DFT results

Q: What does DFT (LDA) give for Al2InScN4 (I-4) (biaxial ε∥ = -2%, (001) plane)?
A: The volume is 12 Å³ per atom.